First-principles data

Q: What does LAK on r2SCAN geometries give for an In atom (bonded to 6 O; to 5 O without the defect; 3.17 Å from the defect) at interstitial H (charge -1; as a hydroxyl; nearest metals In at 2.7 Å, In at 2.8 Å, In at 2.9 Å, Ga at 2.9 Å and Ga at 2.9 Å) in amorphous In-Ga-Zn-O (In:Ga:Zn = 2:1:1) (remark: such values missed their lab check, which had only other elements; a learned potential made the glass; metals trap two of the electrons, and in HSE06 such forms are almost never as stable as charge +1; includes a lasting rearrangement of the glass)?
A: The ¹¹⁵In NQCC (C_Q) is -89 MHz.

Task: estimate the RPBE result for Al at the Σ9 (111)/(-1-15)[1-10] asymmetric tilt grain boundary in fcc Cu (solute concentration per unit boundary area: 1.0 nm⁻²) (remark: the same calculation in r2SCAN missed its lab check; a lower structure may exist).
Answer: lowest segregation energy E_seg,min with respect to the most stable solute site in bulk Cu (negative if bound) -0.09 eV

Q: What does harmonic transition-state theory on rev-vdW-DF2 give for the step H2* + O* → OH* + H* on the (321) facet of Mo (remark: this method missed its lab check on barriers)?
A: The log10(k_f/s⁻¹) at 200 °C, per site at unit coverages is 3.4, the log10(k_f/s⁻¹) at 300 °C, per site at unit coverages is 5.0, the log10(k_f/s⁻¹) at 400 °C, per site at unit coverages is 6.2 and the lg(k_rev/s⁻¹) at 300 °C, site-normalised, unit coverages is 3.2.

Q: What does r2SCAN+rVV10 give for MeSO3H adsorbed on bare W(110) (0.88 intact molecules per nm²) (remark: this method missed its lab check; at best metastable, as a reacted form is lower in r2SCAN+rVV10)?
A: The electronic adsorption energy ΔE_ads, exothermic negative is -1.20 eV.

Q: What does PBEsol give for the amorphous phase of Cu65O35 (quenched from the melt) (remark: a learned potential made the glass)?
A: The O–O distance of closest approach is 2.58 Å, the minimum O–Cu interatomic distance is 1.79 Å and the Cu–Cu distance of closest approach is 2.34 Å.

Q: What does r2SCAN+rVV10 give for chlorotrimethylsilane adsorbed on amorphous Si3N4 with 4.3×10¹⁴ cm⁻² NH2 and 4.3×10¹⁴ cm⁻² NH (1.16 nm² supercell) (remark: not checked against measurements; one patch of a glass that a learned potential made; the slab has a lower form)?
A: The adsorption energy of the intact molecule, negative when bound is -0.55 eV.

Q: What does LAK on r2SCAN geometries give for an O atom (bonded to 1 In, 1 Ga and 1 Zn; 3.65 Å from the defect) at an O vacancy (charge 0; the missing O was bonded to 2 In and 2 Zn; nearest metals In at 1.4 Å, Zn at 1.8 Å, In at 2.4 Å, Zn at 2.8 Å and In at 3.8 Å) in InGaZnO4 in the amorphous phase (remark: such values missed their lab check; a learned potential made the glass)?
A: The ¹⁷O quadrupolar coupling constant C_Q is 4.72 MHz.

Q: What does r2SCAN give for layered hexagonal AlN doped with 33.3 cat% Sc, held flat (film constrained in plane to the (0001) net of the wurtzite phase, equibiaxial strain +2%, alloy modeled by one Al32Sc16N48 SQS) (remark: not checked against measurements)?
A: The energy difference from the wurtzite film, E − E_film(wurtzite) is 124.2 meV per formula unit.

Task: estimate the PBEsol ΔSCF on r2SCAN+rVV10 geometries result for a Si atom (bonded to 3 H and N) of intact adsorbed trisilylamine on bare (010) surface of NiSi (space group Pnma, b < a and b < c) (θ = 0.89 nm⁻²) (remark: its lab check passed, but had no case like this; the thin slab distorts; the surface is metastable, as it has a lower form; partly dissociated, with a bond stretched by over 18%; at best metastable, as a reacted form is lower).
Answer: Si 2p3/2 BE (vs. E_F, one-point calibration to experiment) 101.25 eV and Si 2p3/2 relative binding energy (substrate line set to zero) 1.48 eV

Task: estimate the r2SCAN-D4//ωB97X-D3(BJ) result for gaseous Ir(Me-amd)(C2H4)2 (name: (N,N'-dimethylacetamidinato)bis(ethylene)iridium) (remark: not checked against measurements).
Answer: vertical IP 6.75 eV, ionization energy (adiabatic) 6.43 eV, adiabatic electron affinity 0.02 eV and first VDE of the corresponding monoanion 1.84 eV

Task: estimate the ωB97X-D3(BJ) result for the post-reaction complex of the ligand exchange RhCl3 + BH3 → RhHCl2 + BH2Cl in the gas phase (spin singlet).
Answer: Rh–B bond length (additional bond between the reactants) 1.90 Å, MBO(Rh–B) for the additional bond between reactants 1 and 2 0.88, Rh–H bond length (additional bond between the reactants) 1.78 Å, MBO(Rh–H) for the additional bond between reactants 1 and 2 0.27 and q_Hirshfeld (first reactant fragment) -0.11 e

Task: estimate the ωB97M-V/SMD//B3LYP-D4 result for the second intermediate in the aqueous cleavage of the Si-O bond of SiF3-OB(OH)2 (a cluster model of borosilicate glass) by HF with H3O⁺ (3 further explicit waters, etchant at 1 mol/L, its parts already together, associative path; at this point: adduct).
Answer: Si-O WBO (bond to leaving group) 0.34, IAO partial charge of the central Si 2.02 e and intrinsic atomic orbital (IAO) charge of the departing oxygen -0.69 e

Q: What does rev-vdW-DF2 give for cyclo[CH(CH3)CH2CH2CH2CH2](ads) on Pt(111)?
A: The length of the longest C-C bond within the adsorbed species is 1.55 Å and the d_C–H of the adsorbed species is 1.15 Å.

Q: What does ωB97M-V//ωB97X-D3(BJ) give for gaseous AsHMe2 (name: dimethylarsine)?
A: The vertical IP is 9.03 eV and the ionization energy (adiabatic) is 8.39 eV.

Q: What does optB88-vdW//rev-vdW-DF2 give for Al(CH3CH(CH2)CH3)(Me-amd) adsorbed on Al/Co-terminated CoAl(110) (Me-amd: N,N'-dimethylacetamidinate) (remark: the same calculation in rev-vdW-DF2 missed its lab check)?
A: The ΔE_form (ref. Al(s), CH4(g), NH3(g), H2(g)) is 3.51 eV.

Q: What does ωB97M-V//r2SCAN+rVV10 give for the reaction O-H* + HfCl4 → O-HfCl3* + HCl at a full inhibitor layer of acetic acid (bound by AcOH + OH* → C2H3O2* + H2O; 3.9 per nm²), less one molecule per cell, on amorphous Ta2O5 film surface with an areal OH density of 4.7/nm² (1.27 nm² supercell) (remark: not checked against measurements; one patch of a glass that a learned potential made; the slab has a lower form)?
A: The saddle-point energy relative to the isolated reactants is -1.59 eV, the ΔE‡ (from the adsorbed state) is 0.65 eV and the ΔE_TS, inhibited minus uninhibited surface, each at its best site is -0.22 eV.

Q: What does r2SCAN+rVV10 give for the reaction Si-H* + SiH4 → Si-SiH3* + H2 on Si(110), with one H on each top Si atom (1.25 nm² cell) (remark: not checked against measurements)?
A: The energy of the adsorbed products relative to the separated reactants is -0.11 eV, the E(separated products) − E(separated reactants) is -0.07 eV and the energy cost of desorbing the volatile by-product is 0.04 eV.

Q: What does HSE06 on r2SCAN+rVV10 geometries give for a free-standing (100) film of 6 cation layers cut from monoclinic (P21/c) Hf0.5Zr0.5O2 (Hf and Zr in alternate planes, at -1.5% biaxial strain, bare) (remark: not checked against measurements)?
A: The E_surf (mean of both faces, relative to the equally strained crystal) is 1.76 J/m2, the ΔE vs. unstrained bulk m-phase (P21/c) is 508.1 meV per cation, the relative energy of the identically strained bulk counterpart (unstrained monoclinic P21/c bulk taken as zero) is 20.6 meV per cation and the absolute value of the vacuum-level discontinuity across the film is 0.00 eV.

Task: estimate the rev-vdW-DF2 on r2SCAN+rVV10 geometries result for one Ne atom in silicon (amorphous, hydrogenated, 10 at.% H, cell formula H12Si108) (at the bottleneck of one cell, 11-membered Si ring, centered 1.47 Å from the nearest atom of the unperturbed glass, shortest contact Ne–H 2.11 Å) (remark: not checked against measurements; a learned potential made the glass; the top is approximate, as no saddle converged).
Answer: E_TS − E_gas for permeation (TS: highest point of the easiest path through the glass, gas: free-gas reference state) 1.46 eV and migration energy E_m (deepest site to the peak of the lowest-barrier path across the glass) 1.29 eV

Task: estimate the r2SCAN+rVV10 result for AlEt3 adsorbed on bare α-quartz SiO2(0001), closed by siloxane bridges (coverage 0.70 per nm², intact).
Answer: shortest non-bonded adsorbate Al to surface O distance 2.62 Å and largest Al-C bond length change upon adsorption 0.010 Å

Task: estimate the PBE0-D3(BJ)//ωB97X-D3(BJ) result for the gas-phase EI fragmentation pathway AsClBr + e⁻ → AsBr + Cl⁺ + 2e⁻ (remark: not checked against measurements).
Answer: thermochemical threshold E_th(0 K) 16.15 eV

Task: estimate the HSE06//r2SCAN+rVV10 result for the reaction HF(g) → HF(surface, split or whole) on HF-adsorbed anatase TiO2(101) (1.7 HF/nm², initially bare) (1.16 nm² surface cell) (remark: not checked against measurements).
Answer: average reaction energy from zero to this coverage -1.13 eV and ΔE_r averaged over the coverage interval starting at 0.9 nm⁻² and ending at this coverage -1.29 eV

Task: estimate the rev-vdW-DF2 result for substrate-free 1L h-BN with one adsorbed Li atom (remark: the conduction band edge is a weakly bound state; such values missed their lab check).
Answer: (+/0) charge transition level below the CBM 2.04 eV

Task: estimate the rev-vdW-DF2 result for the dissociation of adsorbed COOH into adsorbed CO and adsorbed OH on the Ru/Si-terminated (110) surface of CsCl-type RuSi (remark: this method missed its lab check).
Answer: activation barrier relative to the adsorbed reactant 0.35 eV